DFT results

LAK predicts that Rb3ScBr6 (#148) (remark: doubtful) has a mh* (harmonic average over directions) of 4.476 m_e.
AK13 predicts that NaAgZnSiTe4 (I-4) (remark: doubtful) has a mh* (harmonic average over directions) of 0.591 m_e.
PBEsol gives CsMgAgTe2 (#67) a mh* (harmonic average over directions) of 0.687 m_e, a Hill-averaged shear modulus GH of 7.62 GPa, a VRH-averaged elastic modulus E of 19.88 GPa, a νH of 0.304 and a longitudinal wave velocity of the polycrystalline aggregate of 2.331 km s⁻¹.
SCAN gives RaAuSF (#129) a mh* (harmonic average over directions) of 0.654 m_e.
r²SCAN+rVV10 predicts that Cd7S2Se3Te2 (R3m) has a mh* (harmonic average over directions) of 0.267 m_e.
r2SCAN predicts that Cs2ThBrCl4I (#107) has a mh* (harmonic average over directions) of 1.347 m_e and a highest Γ-point phonon frequency of the simulation cell of 285.1 cm^-1.
LDA predicts that CuAl2AsTe2 (#119) has a mh* (harmonic average over directions) of 0.251 m_e, a Hill-averaged shear modulus GH of 30.02 GPa, a VRH-averaged elastic modulus E of 78.48 GPa, an elastic stiffness constant C11 of 115.8 GPa and an elastic stiffness constant C12 of 33.90 GPa.
LMBJ gives Au2CaGeSe2Te2 (#5) a mh* (harmonic average over directions) of 0.812 m_e.
SCAN+rVV10 gives LaHI2 (#194) a mh* (harmonic average over directions) of 3.885 m_e.
r2SCAN predicts that Lu2Sc2S4BrCl3 (#42) (remark: doubtful) has a mh* (harmonic average over directions) of 0.681 m_e.
PBEsol+D3(BJ) gives Cd5SeTe4 (#44) a mh* (harmonic average over directions) of 0.159 m_e.
mBEEF predicts that B4P2AsSb (P3m1) has a mh* (harmonic average over directions) of 0.332 m_e.